Relaxed structures from a DFT study of these cases:
- Fe on In's site with added H near the interface of amorphous HfO2 on amorphous In2O3
- Fe on In's site near the interface of amorphous HfO2 on amorphous In2O3

They can include metastable forms and reference structures, such as a clean host or a free molecule. Learned potentials proposed many of the starting structures, and made any amorphous part.

A periodic cell (FeHf40In51O158, charge +3, net moment 4 μB), relaxed in r2SCAN:
250
Lattice="11 0 0 0 11 0 0 0 26.2338" pbc="T T T"
O 10.897 9.513 0.045
Hf 5.381 5.485 0.117
O 9.517 7.205 0.299
Hf 7.745 8.23 0.272
O 5.833 9.506 0.29
O 10.961 4.578 0.476
In 9.814 0.24 0.619
O 1.117 0.853 0.558
O 3.795 6.518 0.625
In 1.721 5.756 0.749
O 7.724 0.913 0.769
O 2.745 3.713 0.958
O 2.816 9.72 1.141
In 0.802 2.877 1.344
In 5.756 0.373 1.43
In 4.349 8.347 1.458
O 3.828 1.319 1.618
O 8.696 9.436 1.759
O 9.947 1.973 1.887
O 5.643 4.709 1.93
O 6.624 7.534 1.932
In 7.978 2.853 1.982
In 10.687 8.436 1.972
O 1.448 7.37 2.173
In 2.184 0.181 2.485
In 4.268 3.165 2.588
O 6.137 2.097 2.7
O 8.413 4.738 2.815
O 1.141 4.857 2.922
O 0.247 10.271 3.165
O 1.426 2.003 3.261
In 6.723 5.886 3.287
O 5.668 10.232 3.336
O 4.21 7.592 3.44
In 7.43 9.044 3.408
In 10.221 5.333 3.578
O 9.952 7.455 3.742
In 2.373 6.551 3.84
In 10.373 1.425 3.894
O 8.332 1.996 4.135
O 3.64 4.459 4.137
In 6.442 0.951 4.581
In 1.716 3.601 4.641
O 2.749 10.609 4.552
O 7.159 7.411 4.714
O 4.447 1.882 4.832
O 10.563 3.453 4.792
In 4.25 9.069 4.926
O 7.875 10.342 5.046
In 0.876 9.7 5.135
O 6.586 4.793 5.179
O 2.279 8.111 5.418
In 8.429 3.496 5.607
O 1.48 5.579 5.599
O 10.748 0.56 5.738
In 4.917 3.667 5.724
O 9.282 5.494 5.666
In 9.111 7.55 5.699
In 3.283 0.808 6.267
O 6.73 2.296 6.327
O 5.093 10.528 6.437
O 2.06 2.619 6.496
O 10.411 8.975 6.514
In 6.329 6.322 6.614
O 4.726 7.705 6.629
In 9.013 10.601 6.721
In 10.904 4.937 6.943
In 2.752 6.708 7.062
O 4.432 4.981 7.267
O 7.614 7.985 7.29
In 0.414 1.666 7.522
O 9.705 3.183 7.452
O 1.881 10.886 7.63
In 5.805 9.115 7.922
In 6.098 1.268 8.019
O 10.329 6.571 8.111
O 4.074 1.715 8.161
O 1.71 5.021 8.175
O 7.452 5.383 8.344
O 7.432 10.681 8.343
O 10.166 0.215 8.376
In 3.1 3.568 8.527
O 1.838 7.721 8.635
In 0.55 9.353 8.574
In 8.602 7.221 8.989
O 1.47 2.268 9.344
In 8.594 3.63 9.312
O 6.681 2.687 9.363
O 5.699 7.61 9.435
O 4.692 10.268 9.447
In 2.793 0.512 9.651
In 0.786 6.094 9.703
O 9.71 8.975 9.707
In 5.997 5.446 9.798
In 8.852 10.989 10.013
O 10.299 4.546 10.066
O 4.307 4.296 10.168
O 1.435 10.135 10.399
O 9.346 1.962 10.625
O 5.05 9.844 10.763
In 0.312 2.944 11.042
O 8.089 7.123 10.969
In 5.415 2.627 11.133
O 3.375 7.408 11.236
Fe 5.183 8.047 11.175
O 3.62 1.576 11.256
O 7.326 4.292 11.315
O 0.416 7.178 11.426
O 1.651 4.749 11.464
O 5.595 6.321 11.708
In 9.619 8.292 11.8
In 1.867 8.715 11.821
O 6.745 1.271 11.961
In 3.586 5.424 11.989
O 8.633 10.227 12.003
In 8.28 2.706 12.404
O 0.867 1.679 12.726
In 7.571 5.983 12.656
O 10.129 3.761 12.863
In 0.146 5.564 12.88
O 5.686 8.695 12.862
O 4.519 3.653 12.957
In 6.719 10.498 13.007
In 2.868 2.304 13.098
O 0.136 9.125 13.188
O 9.412 6.837 13.396
O 3.051 9.099 13.488
In 10.024 10.788 13.627
O 9.175 1.601 13.974
O 7.082 3.287 14.143
O 3.889 6.044 14.081
O 1.567 3.927 14.152
O 3.598 0.983 14.533
Hf 0.054 2.64 14.537
O 6.646 5.869 14.486
O 0.715 6.384 14.73
Hf 4.382 8.076 14.652
O 8.823 9.306 14.652
In 2.117 10.443 14.736
Hf 5.378 4.224 14.805
O 6.797 0.3 14.987
O 0.39 0.547 15.123
Hf 10.362 7.931 15.192
Hf 2.379 5.463 15.49
O 6.161 8.371 15.472
Hf 7.885 2.146 15.645
O 9.583 3.563 15.654
O 1.105 8.851 15.694
O 3.545 3.794 15.837
O 3.771 9.729 16.032
Hf 4.84 0.604 16.173
O 9.099 6.448 16.202
O 3.3 7.182 16.239
O 5.847 2.551 16.26
Hf 7.052 6.788 16.367
Hf 7.995 9.954 16.435
O 9.083 0.704 16.542
O 0.865 2.47 16.539
O 5.646 5.298 16.655
O 9.849 9.038 16.948
Hf 9.306 4.701 17.291
Hf 2.265 8.559 17.334
Hf 0.049 0.823 17.387
O 1.774 5.046 17.358
O 6.23 10.751 17.402
O 7.977 3.173 17.504
O 3.551 1.116 17.577
Hf 2.53 3.094 17.629
O 7.404 8.344 17.623
O 1.337 10.356 17.931
Hf 6.202 3.971 18.02
O 0.727 7.445 18.097
O 7.58 5.604 18.226
O 4.361 3.393 18.518
O 10.588 4.462 18.741
O 8.485 10.234 18.812
O 1.438 1.669 18.915
Hf 10.095 8.609 18.949
O 10.006 1.568 18.994
Hf 6.524 9.663 19.081
O 3.142 9.017 19.178
Hf 1.218 5.812 19.344
Hf 2.867 0.126 19.386
O 5.778 7.863 19.507
O 2.091 3.869 19.606
O 3.155 6.226 19.619
O 8.988 7.254 19.849
O 4.924 10.75 19.845
Hf 0.184 2.934 20.114
O 6.069 4.486 20.07
Hf 7.089 6.414 20.239
O 10.509 9.975 20.345
Hf 8.901 0.557 20.402
Hf 4.044 3.656 20.49
O 7.172 1.785 20.556
O 0.427 7.494 20.592
Hf 3.994 7.644 20.578
O 3.61 1.685 20.771
O 7.14 10.225 21.036
O 0.268 4.94 21.146
O 1.94 10.705 21.215
O 9.549 2.476 21.31
O 8.407 5.135 21.266
Hf 5.589 0.76 21.494
O 5.442 6.627 21.627
Hf 7.438 3.466 21.804
Hf 9.849 6.55 21.842
Hf 0.839 9.101 21.809
O 3.161 4.702 21.945
O 1.05 2.466 21.97
O 7.79 7.575 21.992
O 5.345 2.851 22.103
O 2.731 8 22.11
O 9.254 0.134 22.366
O 9.983 8.532 22.672
O 4.249 10.896 22.711
Hf 2.462 1.058 22.8
Hf 8.005 9.562 22.889
Hf 1.277 4.45 22.997
O 6.485 4.744 23.222
O 0.529 6.437 23.229
Hf 10.209 1.766 23.259
O 6.756 0.283 23.509
O 8.184 2.713 23.464
Hf 4.426 4.369 23.539
Hf 6.589 6.748 23.464
O 6.166 8.778 23.682
O 0.793 0.551 23.764
O 2.98 2.801 23.789
O 9.056 6.298 23.919
O 1.151 8.992 23.887
O 10.725 3.645 24.004
Hf 2.629 7.283 24.092
O 4.659 6.34 24.201
O 2.505 5.219 24.424
Hf 5.036 10.29 24.529
Hf 10.446 7.873 24.72
O 3.135 0.412 24.838
O 8.582 9.062 24.832
O 9.353 1.103 25.012
O 3.534 8.889 24.96
Hf 7.425 1.758 25.08
In 9.406 4.744 25.335
O 4.963 3.792 25.427
O 5.488 1.097 25.594
O 6.865 6.61 25.597
O 1.246 7.3 25.634
Hf 1.801 10.092 25.588
In 3.533 2.21 25.848
O 7.874 3.548 26.127

A periodic cell (FeHf40In51O158, charge +3, net moment 4 μB), relaxed in r2SCAN:
250
Lattice="11 0 0 0 11 0 0 0 26.2338" pbc="T T T"
O 10.912 9.508 0.035
Hf 5.382 5.496 0.159
O 9.525 7.191 0.29
Hf 7.744 8.211 0.262
O 5.845 9.511 0.264
O 10.946 4.59 0.518
In 9.816 0.228 0.629
O 1.109 0.863 0.553
O 3.791 6.551 0.586
O 7.736 0.892 0.754
In 1.729 5.758 0.793
O 2.731 3.734 0.996
O 2.82 9.742 1.13
In 5.747 0.39 1.409
In 0.797 2.879 1.356
In 4.348 8.366 1.465
O 3.816 1.345 1.62
O 8.697 9.413 1.729
O 9.942 1.969 1.886
O 6.584 7.503 1.88
In 7.978 2.852 1.996
O 5.558 4.707 1.977
In 10.708 8.435 1.955
O 1.486 7.396 2.186
In 2.165 0.209 2.466
O 6.145 2.084 2.662
In 4.249 3.139 2.725
O 8.35 4.761 2.818
O 1.128 4.899 2.954
O 0.236 10.278 3.146
O 1.409 2.031 3.284
In 6.641 5.888 3.31
O 5.628 10.226 3.265
O 4.225 7.599 3.447
In 7.397 9.069 3.351
In 10.178 5.329 3.548
O 9.949 7.449 3.695
In 10.336 1.44 3.905
In 2.382 6.559 3.873
O 8.306 2.04 4.123
O 3.6 4.551 4.272
O 2.715 10.662 4.525
In 6.412 0.979 4.587
O 4.423 2.031 4.696
In 1.657 3.658 4.671
O 7.122 7.446 4.651
O 10.507 3.473 4.762
In 4.244 9.143 4.868
O 7.909 10.376 4.934
In 0.874 9.719 5.115
O 6.536 4.879 5.255
O 2.3 8.145 5.406
In 8.408 3.541 5.613
In 9.106 7.577 5.617
O 10.68 0.536 5.736
O 9.282 5.528 5.671
O 1.44 5.638 5.665
In 4.906 3.723 5.885
In 3.273 0.927 6.171
O 5.133 10.702 6.179
O 6.78 2.34 6.324
O 1.861 2.628 6.51
O 10.454 8.944 6.498
In 6.314 6.542 6.58
O 4.716 7.951 6.691
In 8.957 10.526 6.688
In 10.858 5.026 6.999
In 2.784 6.785 7.08
O 7.706 8.128 7.14
O 4.606 5.307 7.449
In 0.319 1.613 7.521
O 4.261 2.395 7.501
O 9.7 3.234 7.509
O 1.953 10.928 7.613
In 5.684 9.473 7.89
In 6.057 1.432 8.052
O 1.713 5.08 8.198
O 10.194 6.554 8.293
O 7.484 10.854 8.261
O 10.193 0.088 8.377
O 7.44 5.474 8.411
In 2.827 3.445 8.547
In 0.468 9.304 8.545
O 1.792 7.736 8.629
In 8.379 7.352 9.004
O 4.791 0.025 9.075
O 1.432 2.098 9.398
In 8.654 3.747 9.402
In 5.728 4.933 9.404
O 6.336 8.185 9.366
O 6.586 2.865 9.459
In 2.791 0.317 9.656
In 0.763 6.118 9.729
O 9.628 8.919 9.775
In 8.828 10.971 9.985
O 10.432 4.493 10.143
O 4.102 3.905 10.186
O 1.367 10.032 10.413
O 4.143 8.024 10.479
O 9.338 1.929 10.594
In 0.318 2.846 11.105
Fe 5.874 7.848 11.072
In 5.289 2.274 11.178
O 3.187 7.253 11.169
O 7.75 7.379 11.217
O 7.673 4.268 11.339
O 5.567 5.974 11.307
O 3.486 1.306 11.4
O 1.685 4.694 11.54
O 0.39 7.158 11.469
In 3.669 5.22 11.941
In 9.59 8.275 11.85
In 1.805 8.709 11.903
O 6.77 1.106 11.998
O 8.767 10.259 12.017
In 8.285 2.603 12.416
In 7.592 5.823 12.67
O 0.787 1.516 12.786
O 5.763 8.665 12.754
O 10.185 3.67 12.913
In 0.15 5.496 12.875
O 4.556 3.479 12.966
In 2.818 2.22 13.18
In 6.949 10.342 13.184
O 0.138 9.046 13.27
O 9.409 6.768 13.361
O 3.095 9.05 13.479
In 10.188 10.84 13.565
O 9.168 1.552 14.025
O 3.863 5.974 13.985
O 7.131 3.309 14.168
O 1.599 3.809 14.181
O 6.519 5.915 14.408
O 3.607 0.936 14.597
Hf 0.042 2.601 14.605
Hf 4.442 7.984 14.581
O 8.826 9.352 14.62
O 0.699 6.311 14.739
Hf 5.384 4.169 14.806
In 2.178 10.378 14.81
O 6.831 0.298 15.052
O 0.441 0.499 15.189
Hf 10.388 7.922 15.17
O 6.199 8.384 15.405
Hf 2.391 5.42 15.476
Hf 7.907 2.134 15.682
O 9.593 3.557 15.683
O 1.153 8.771 15.706
O 3.574 3.767 15.838
O 3.825 9.669 16.054
Hf 4.874 0.56 16.211
O 9.08 6.426 16.156
O 3.358 7.128 16.178
O 5.87 2.529 16.27
Hf 7.064 6.792 16.34
Hf 8.046 9.959 16.467
O 9.124 0.707 16.586
O 0.871 2.454 16.585
O 5.695 5.269 16.625
O 9.871 8.984 16.927
Hf 9.312 4.706 17.313
O 1.812 5.022 17.35
Hf 2.332 8.498 17.345
Hf 0.092 0.789 17.427
O 6.276 10.746 17.441
O 8 3.162 17.538
O 3.583 1.09 17.602
Hf 2.555 3.067 17.65
O 7.388 8.328 17.595
O 1.384 10.3 17.923
Hf 6.225 3.965 18.027
O 0.767 7.409 18.096
O 7.592 5.606 18.222
O 4.386 3.384 18.522
O 10.611 4.451 18.741
O 8.531 10.188 18.806
O 1.469 1.628 18.937
O 10.036 1.548 19.015
Hf 10.148 8.583 18.957
Hf 6.556 9.633 19.101
O 3.18 8.983 19.184
Hf 2.902 0.089 19.41
Hf 1.244 5.786 19.353
O 5.801 7.839 19.511
O 2.116 3.843 19.606
O 3.18 6.214 19.605
O 9.008 7.248 19.835
O 4.955 10.712 19.87
Hf 0.209 2.914 20.129
O 6.098 4.466 20.072
Hf 7.114 6.396 20.25
O 10.55 9.957 20.344
Hf 8.93 0.534 20.413
Hf 4.08 3.626 20.503
O 7.202 1.763 20.563
O 0.45 7.474 20.586
Hf 4.02 7.614 20.596
O 3.641 1.66 20.774
O 7.185 10.206 21.032
O 0.295 4.918 21.146
O 1.97 10.681 21.23
O 9.574 2.458 21.321
O 8.44 5.114 21.257
Hf 5.625 0.739 21.517
O 5.467 6.601 21.625
Hf 7.467 3.448 21.81
Hf 0.869 9.077 21.821
O 3.19 4.683 21.938
Hf 9.873 6.53 21.851
O 1.075 2.447 21.976
O 7.812 7.552 21.991
O 5.374 2.829 22.108
O 2.75 7.974 22.119
O 9.288 0.116 22.371
O 10.005 8.514 22.666
O 4.264 10.886 22.718
Hf 2.494 1.052 22.817
Hf 8.03 9.544 22.894
Hf 1.304 4.435 23.005
O 6.506 4.731 23.214
O 0.548 6.421 23.223
Hf 10.233 1.754 23.274
O 6.774 0.274 23.492
O 8.217 2.705 23.47
Hf 6.61 6.733 23.475
Hf 4.447 4.371 23.55
O 6.184 8.769 23.672
O 0.824 0.536 23.782
O 2.996 2.803 23.796
O 9.077 6.279 23.914
O 1.165 8.975 23.894
O 10.756 3.633 24.022
Hf 2.648 7.275 24.118
O 4.677 6.345 24.189
O 2.534 5.211 24.415
Hf 5.055 10.285 24.539
Hf 10.462 7.859 24.726
O 8.597 9.042 24.824
O 3.163 0.431 24.85
O 9.374 1.087 25.012
O 3.54 8.902 24.956
Hf 7.447 1.755 25.09
O 4.967 3.816 25.447
In 9.419 4.742 25.35
O 5.505 1.112 25.577
O 6.885 6.575 25.587
O 1.245 7.261 25.638
Hf 1.81 10.117 25.575
In 3.546 2.239 25.879
O 7.887 3.538 26.133

A periodic cell (FeHf40In51O158, charge +3, net moment 4 μB), relaxed in r2SCAN:
250
Lattice="11 0 0 0 11 0 0 0 26.2338" pbc="T T T"
O 10.908 9.511 0.03
Hf 5.39 5.475 0.161
O 9.529 7.195 0.297
Hf 7.745 8.21 0.269
O 5.847 9.496 0.27
O 10.96 4.587 0.479
In 9.82 0.232 0.64
O 1.113 0.869 0.551
O 3.801 6.533 0.597
O 7.739 0.896 0.759
In 1.731 5.754 0.768
O 2.741 3.73 0.995
O 2.814 9.737 1.127
In 0.797 2.89 1.349
In 5.76 0.377 1.418
In 4.345 8.362 1.444
O 3.828 1.336 1.624
O 8.697 9.422 1.731
O 9.943 1.983 1.888
O 6.624 7.502 1.916
In 7.978 2.857 2
O 5.59 4.695 1.977
In 10.692 8.43 1.957
O 1.463 7.382 2.172
In 2.164 0.21 2.459
O 6.158 2.071 2.678
In 4.27 3.131 2.719
O 8.375 4.763 2.815
O 1.109 4.886 2.937
O 0.225 10.287 3.116
O 1.406 2.032 3.274
In 6.668 5.878 3.321
O 5.654 10.215 3.273
O 4.219 7.598 3.422
In 7.425 9.046 3.375
In 10.181 5.364 3.578
O 9.936 7.491 3.745
In 2.385 6.554 3.843
In 10.348 1.468 3.907
O 8.317 2.037 4.142
O 3.616 4.533 4.25
O 2.697 10.658 4.518
In 6.416 0.952 4.601
In 1.681 3.653 4.644
O 4.426 1.999 4.699
O 7.135 7.433 4.704
O 10.528 3.494 4.812
In 4.23 9.14 4.844
O 7.91 10.353 4.968
In 0.837 9.698 5.072
O 6.527 4.837 5.244
O 2.264 8.148 5.369
In 8.389 3.53 5.635
O 1.451 5.638 5.626
O 10.713 0.548 5.722
O 9.248 5.53 5.654
In 9.084 7.58 5.707
In 4.905 3.671 5.888
In 3.278 0.896 6.175
O 5.128 10.658 6.184
O 6.782 2.29 6.35
O 1.898 2.64 6.49
O 10.419 8.977 6.505
In 6.278 6.497 6.571
O 4.678 7.9 6.615
In 8.98 10.594 6.692
In 10.864 4.979 6.925
In 2.764 6.79 7.042
O 7.574 8.107 7.274
O 4.574 5.248 7.41
In 0.356 1.652 7.508
O 4.26 2.338 7.532
O 9.698 3.23 7.514
O 1.961 10.947 7.637
In 5.69 9.376 7.882
In 6.05 1.374 8.09
O 1.693 5.076 8.161
O 10.193 6.548 8.169
O 7.492 10.804 8.288
O 10.215 0.159 8.356
O 7.453 5.44 8.353
In 2.861 3.48 8.538
In 0.525 9.37 8.541
O 1.807 7.752 8.607
In 8.427 7.288 9.022
O 4.805 10.919 9.068
In 5.715 4.97 9.333
O 5.672 7.813 9.329
O 1.46 2.134 9.391
O 6.569 2.881 9.432
In 8.646 3.756 9.404
In 0.726 6.152 9.646
In 2.834 0.359 9.669
O 9.701 8.951 9.681
In 8.871 0.018 9.956
O 4.098 3.989 10.179
O 10.404 4.571 10.168
O 1.449 10.034 10.433
O 9.383 1.982 10.577
O 7.897 7.413 11.042
Fe 5.363 7.726 11.039
In 0.343 2.898 11.08
In 5.348 2.398 11.208
O 3.491 7.337 11.199
O 7.677 4.296 11.336
O 5.642 5.92 11.273
O 3.559 1.372 11.379
O 0.478 7.158 11.422
O 1.681 4.652 11.573
In 9.683 8.302 11.759
In 1.977 8.622 11.834
O 6.863 1.192 11.931
In 3.628 5.311 11.939
O 8.922 10.315 11.952
O 5.754 9.3 12.193
In 8.342 2.684 12.433
In 7.574 5.977 12.548
O 0.812 1.523 12.76
In 0.134 5.526 12.837
O 5.694 8.012 12.85
O 10.22 3.675 12.926
O 4.55 3.542 12.953
In 2.846 2.236 13.169
O 0.216 9.04 13.23
In 7.222 10.561 13.198
O 9.432 6.834 13.322
In 10.377 10.902 13.423
O 3.146 9.061 13.506
O 9.175 1.503 14.005
O 3.881 5.954 14.06
O 7.093 3.217 14.163
O 1.616 3.772 14.208
O 6.648 5.826 14.387
O 3.622 0.94 14.598
Hf 0.047 2.6 14.619
O 8.813 9.412 14.57
O 0.714 6.316 14.705
Hf 4.324 7.969 14.737
Hf 5.402 4.184 14.788
In 2.193 10.38 14.81
O 6.831 0.315 15.082
Hf 10.399 7.946 15.108
O 0.469 0.511 15.181
O 6.149 8.336 15.364
Hf 2.37 5.377 15.488
Hf 7.914 2.144 15.694
O 9.587 3.56 15.67
O 1.162 8.771 15.699
O 3.583 3.756 15.863
O 9.117 6.439 16.139
O 3.791 9.661 16.116
Hf 4.874 0.583 16.224
O 5.874 2.531 16.305
Hf 7.09 6.783 16.291
O 3.293 7.085 16.277
Hf 8.07 9.976 16.454
O 9.134 0.724 16.599
O 0.853 2.459 16.604
O 5.695 5.293 16.601
O 9.875 8.998 16.89
Hf 9.323 4.723 17.306
Hf 0.083 0.792 17.436
O 1.768 4.996 17.356
Hf 2.282 8.502 17.387
O 6.276 10.746 17.435
O 8.005 3.185 17.537
O 7.386 8.338 17.548
O 3.571 1.089 17.612
Hf 2.552 3.062 17.662
Hf 6.219 3.983 18.009
O 1.346 10.292 17.957
O 0.731 7.397 18.106
O 7.597 5.621 18.197
O 4.385 3.395 18.526
O 10.592 4.448 18.761
O 8.532 10.184 18.795
O 1.464 1.626 18.949
Hf 10.125 8.588 18.939
O 10.031 1.544 19.026
Hf 6.556 9.625 19.083
O 3.158 8.986 19.21
Hf 2.896 0.09 19.423
Hf 1.229 5.777 19.363
O 5.798 7.832 19.493
O 2.113 3.84 19.617
O 3.166 6.217 19.6
O 8.993 7.256 19.826
O 4.955 10.704 19.864
Hf 0.203 2.91 20.136
O 6.105 4.468 20.062
Hf 7.112 6.394 20.243
O 10.535 9.945 20.345
Hf 8.927 0.526 20.418
Hf 4.083 3.625 20.505
O 7.201 1.757 20.567
O 0.437 7.463 20.594
Hf 4.019 7.608 20.591
O 3.643 1.656 20.774
O 7.187 10.197 21.023
O 0.293 4.912 21.157
O 1.957 10.685 21.238
O 9.568 2.453 21.328
O 8.439 5.112 21.254
Hf 5.624 0.732 21.511
O 5.47 6.602 21.62
Hf 7.469 3.445 21.808
Hf 0.861 9.071 21.814
O 3.19 4.682 21.941
Hf 9.867 6.529 21.855
O 1.072 2.441 21.982
O 7.812 7.548 21.991
O 5.374 2.829 22.104
O 2.747 7.969 22.113
O 9.286 0.11 22.376
O 10.002 8.511 22.671
O 4.262 10.882 22.716
Hf 2.49 1.049 22.823
Hf 8.026 9.538 22.892
Hf 1.302 4.43 23.01
O 6.505 4.729 23.214
O 0.539 6.415 23.232
Hf 10.231 1.748 23.279
O 6.771 0.27 23.489
O 8.212 2.704 23.474
Hf 6.61 6.73 23.476
Hf 4.447 4.366 23.551
O 6.181 8.764 23.669
O 0.823 0.538 23.797
O 2.994 2.801 23.799
O 9.065 6.278 23.918
O 1.166 8.977 23.885
O 10.748 3.629 24.015
Hf 2.649 7.275 24.108
O 4.676 6.339 24.185
O 2.53 5.212 24.422
Hf 5.054 10.281 24.535
Hf 10.461 7.861 24.727
O 8.591 9.036 24.825
O 3.164 0.425 24.85
O 9.372 1.086 25.019
O 3.542 8.896 24.957
Hf 7.445 1.751 25.093
In 9.412 4.732 25.339
O 4.972 3.8 25.443
O 5.508 1.096 25.584
O 6.877 6.578 25.598
O 1.254 7.278 25.634
Hf 1.804 10.112 25.572
In 3.546 2.228 25.882
O 7.879 3.538 26.134

A periodic cell (FeHf40In51O158, charge +2, net moment 3 μB), relaxed in r2SCAN:
250
Lattice="11 0 0 0 11 0 0 0 26.2338" pbc="T T T"
O 10.884 9.505 0.021
Hf 7.712 8.168 0.241
Hf 5.478 5.545 0.26
O 9.518 7.185 0.294
O 5.839 9.497 0.251
O 10.955 4.579 0.414
O 1.082 0.852 0.543
In 9.831 0.242 0.628
O 3.802 6.511 0.56
O 7.742 0.866 0.734
In 1.741 5.723 0.7
O 2.719 3.7 0.976
O 2.798 9.718 1.119
In 0.769 2.899 1.343
In 5.75 0.366 1.39
In 4.322 8.338 1.438
O 3.807 1.304 1.59
O 6.444 7.275 1.667
O 8.648 9.355 1.712
O 9.915 1.999 1.867
In 10.696 8.391 1.926
In 7.948 2.886 2
O 5.582 4.65 2.028
O 1.485 7.349 2.127
In 2.148 0.192 2.45
O 6.131 2.054 2.631
In 4.226 3.11 2.666
O 1.038 4.839 2.854
O 8.291 4.767 2.915
O 0.197 10.264 3.071
O 1.381 2.005 3.249
O 5.641 10.209 3.248
In 6.549 5.932 3.38
O 4.239 7.568 3.425
In 7.462 9.162 3.379
In 10.152 5.387 3.554
In 2.377 6.521 3.799
O 10.014 7.511 3.766
In 10.319 1.471 3.887
O 8.284 2.035 4.083
O 3.543 4.536 4.143
O 7.14 7.538 4.547
O 2.691 10.615 4.5
In 6.375 0.98 4.564
O 4.388 2.005 4.64
In 1.622 3.654 4.59
O 10.478 3.485 4.769
In 4.235 9.092 4.881
In 0.804 9.65 5.023
O 7.882 10.435 4.987
O 6.442 4.952 5.328
O 2.256 8.12 5.331
In 8.318 3.586 5.519
O 1.342 5.64 5.527
O 9.198 5.529 5.6
O 10.721 0.54 5.686
In 8.984 7.568 5.682
In 4.807 3.707 5.803
In 3.254 0.911 6.128
O 6.736 2.355 6.241
O 5.105 10.675 6.198
O 1.911 2.636 6.397
O 10.38 8.97 6.471
O 4.653 7.92 6.698
In 8.996 10.625 6.683
In 10.793 4.991 6.866
In 6.103 6.363 6.93
In 2.673 6.758 6.987
O 4.223 5.223 7.191
O 7.541 8.018 7.171
O 9.69 3.212 7.44
In 0.362 1.712 7.451
O 4.25 2.35 7.502
O 1.932 10.957 7.584
In 5.767 9.404 7.854
In 6.085 1.478 8.006
O 1.54 5.073 8.108
O 10.004 6.488 8.161
O 10.22 0.212 8.339
O 7.483 10.838 8.258
In 2.974 3.679 8.494
O 7.261 5.375 8.519
In 0.468 9.375 8.481
O 1.722 7.745 8.55
O 4.774 0.04 9.099
In 8.25 7.316 9.068
O 1.48 2.259 9.31
In 8.768 3.682 9.342
O 6.11 7.994 9.344
O 6.856 2.663 9.478
In 2.647 0.469 9.558
In 0.574 6.205 9.558
O 9.683 8.94 9.632
In 8.903 10.997 9.971
O 4.05 4.292 10.121
In 6.048 4.576 10.058
O 10.455 4.537 10.182
O 1.39 10.038 10.372
O 9.45 1.941 10.634
Fe 5.363 7.926 11.013
In 5.326 0.575 11.074
In 0.381 2.887 11.109
O 8.086 7.343 11.14
O 3.445 1.263 11.359
O 7.763 4.363 11.351
O 0.581 7.083 11.43
O 3.569 7.451 11.379
O 5.692 6.114 11.515
O 5.738 9.61 11.645
In 9.807 8.271 11.747
O 1.777 4.457 11.783
In 1.987 8.68 11.806
In 3.668 5.387 11.945
O 8.983 10.241 11.954
O 6.968 1.041 12.102
In 8.283 2.658 12.41
In 7.609 6.037 12.655
O 0.877 1.543 12.806
O 10.208 3.674 12.942
In 0.207 5.484 12.9
In 2.9 2.397 13.079
O 4.498 3.712 13.092
O 0.279 9.067 13.216
In 7.206 10.223 13.187
O 9.527 6.841 13.41
In 10.354 10.903 13.439
O 3.142 9.136 13.506
O 6.132 8.434 13.864
O 9.206 1.528 14.005
O 3.834 6.107 14.111
O 7.13 3.241 14.17
O 1.592 3.841 14.336
O 6.699 5.837 14.504
O 3.654 1.027 14.552
Hf 0.07 2.605 14.618
O 8.881 9.402 14.594
O 0.78 6.375 14.747
Hf 4.242 8.034 14.725
Hf 5.427 4.168 14.812
In 2.212 10.493 14.78
O 6.88 0.262 15.067
Hf 10.45 7.944 15.119
O 0.458 0.523 15.21
O 6.307 8.387 15.35
Hf 2.409 5.412 15.534
Hf 7.93 2.1 15.652
O 9.606 3.523 15.691
O 1.197 8.855 15.7
O 3.611 3.793 15.935
O 3.836 9.7 16.081
Hf 4.9 0.613 16.185
O 9.17 6.369 16.203
O 5.886 2.519 16.28
Hf 7.174 6.673 16.372
O 3.339 7.135 16.362
Hf 8.095 9.983 16.461
O 9.163 0.707 16.615
O 0.878 2.471 16.639
O 5.71 5.268 16.683
O 9.853 8.921 16.917
Hf 9.366 4.642 17.329
Hf 0.1 0.814 17.444
O 1.783 5.014 17.399
Hf 2.288 8.545 17.388
O 6.294 10.799 17.442
O 8.012 3.134 17.536
O 7.243 8.345 17.468
O 3.561 1.071 17.581
Hf 2.582 3.076 17.671
Hf 6.24 3.93 18.039
O 1.304 10.293 18.024
O 0.776 7.41 18.107
O 7.644 5.576 18.224
O 4.421 3.316 18.573
O 10.629 4.432 18.793
O 8.532 10.148 18.787
O 1.489 1.64 18.976
O 10.044 1.553 19.033
Hf 10.179 8.597 18.957
Hf 6.542 9.659 19.076
O 3.2 9.022 19.196
Hf 2.913 0.121 19.43
Hf 1.262 5.782 19.365
O 5.825 7.859 19.503
O 2.149 3.853 19.641
O 3.191 6.227 19.619
O 9.004 7.276 19.801
O 4.97 10.746 19.872
O 6.121 4.471 20.079
Hf 0.231 2.912 20.151
Hf 7.131 6.405 20.235
Hf 8.938 0.527 20.416
O 10.529 9.97 20.372
Hf 4.103 3.638 20.539
O 7.215 1.777 20.569
O 0.449 7.49 20.581
Hf 4.032 7.639 20.581
O 3.646 1.67 20.812
O 7.196 10.217 21.017
O 0.312 4.925 21.166
O 8.459 5.124 21.248
O 1.967 10.698 21.24
O 9.587 2.453 21.332
Hf 5.644 0.752 21.53
O 5.474 6.606 21.58
Hf 7.479 3.463 21.811
Hf 9.894 6.535 21.848
Hf 0.871 9.091 21.822
O 1.097 2.456 21.993
O 3.21 4.7 21.975
O 7.821 7.556 21.978
O 5.394 2.829 22.127
O 2.761 8.008 22.099
O 9.28 0.124 22.38
O 10.008 8.518 22.665
O 4.271 10.891 22.716
Hf 2.506 1.059 22.825
Hf 8.034 9.544 22.883
Hf 1.325 4.443 23.014
O 6.499 4.751 23.194
O 0.611 6.45 23.197
Hf 10.246 1.758 23.274
Hf 6.56 6.761 23.424
O 6.782 0.287 23.49
O 8.226 2.739 23.486
Hf 4.461 4.39 23.604
O 6.164 8.795 23.626
O 0.829 0.545 23.785
O 3.02 2.81 23.81
O 9.159 6.271 23.889
O 1.16 8.995 23.882
O 10.761 3.637 23.992
O 4.637 6.394 24.107
Hf 2.64 7.282 24.089
O 2.52 5.216 24.466
Hf 5.044 10.286 24.534
Hf 10.459 7.86 24.719
O 8.568 9.01 24.806
O 3.16 0.43 24.853
O 3.532 8.907 24.944
O 9.383 1.096 25.008
Hf 7.453 1.748 25.087
In 9.397 4.716 25.299
O 4.986 3.879 25.501
O 6.927 6.546 25.471
O 5.505 1.123 25.566
O 1.246 7.296 25.626
Hf 1.794 10.117 25.569
In 3.568 2.248 25.869
O 7.872 3.543 26.141
